## hexagonal NbMo₃N₄ (P6̄m2)
LAK results
electronic DOS in a window of about ±0.4 eV centered on the Fermi energy: 0.356 states/eV per atom

## AuCuSn2 (Imm2)
MACE-MPA-0 (machine-learned potential) results
G_VRH: 18.80 GPa
modulus of elasticity (Hill average): 51.85 GPa

## NbSi2 (P3112), Zr substituting for Nb, 1 in 9
PET-MAD-S 1.6 (machine-learned potential) results
substitution energy: 0.16 eV

## W3GeSi5 (Fmm2), neutral Ge-on-W antisite (next to 3 Ge and 7 Si), 27-atom cell, from the pure elements
PET-MAD-S 1.6 (machine-learned potential) results
formation energy E_f: 4.56 eV

## monoclinic Ga₄Al₂PN₅ (C2)
PET-OMAD-S+D3(BJ) (machine-learned potential) results
K0: 165 GPa

## alpha-HGaO₂, (010) surface plane, film 7.4 angstroms in thickness
DFT (PBEsol) results
E_vac − E_VBM: 6.70 eV

## monoclinic GaAl₃Sb₄ (Pm)
DFT (r2SCAN) results
K0: 55 GPa

## monoclinic AlGaO₃
PET-MAD-S 1.6+D3(BJ) (machine-learned potential) results
cell volume per atom: 9.8 Å³/atom

## orthorhombic WMoSi₄ (Cmmm), (010) surface plane, film 7.9 angstroms in thickness
DFT (PBE) results
vacuum work function: 4.43 eV

## tetragonal TaPtAl₂ (I4/mmm)
DFT (PBE) results
electronic DOS in a window of about ±0.4 eV centered on the Fermi energy: 0.715 states/eV per atom

## HfZrP2Cl2 (Pm), sheet, 1 layer
DFT (PBE) results
calculated lowest direct band-gap energy E_dir: 2.073 eV

## 4H-SiC, substitutional N on the C site (N_C) (site 2 of 2), on 1 of 16 sublattice sites
SevenNet-l3i5+D3(BJ) (machine-learned potential) results
substitution energy: -1.09 eV